First-principles data

Q: What does HSE06 on r2SCAN geometries give for the recoil ejection of HfS from the surface of reconstructed m-HfO$_2$(001) (initially bare) with 8.5 O→S substitutions per nm² (kick along the outward normal to the group HfS as a whole with ligands that it shared with its neighbours, which has 2 Hf-O, 3 Hf-S and 1 S-Hf bonds to the surface and whose Hf lies 1.38 Å below the highest atom, 1.06 nm² cell at 0 K) (remark: not checked against measurements)?
A: The unrelaxed removal energy of neutral HfS (all atoms fixed) is 14.68 eV.

Q: What does PBEsol on r2SCAN geometries give for the recoil ejection of SiH from the surface of Si(100)-(2×1) with one OH and one H on each dimer, all OH on the same side of the dimer row (kick along the outward normal to the group SiH as a whole, which has 3 Si-Si bonds to the surface and whose Si lies 2.04 Å below the highest atom, 1.18 nm² cell at 0 K) (remark: the same calculation in r2SCAN missed its lab check on differences between elements' cohesive energies)?
A: The unrelaxed removal energy of neutral SiH (all atoms fixed) is 6.95 eV.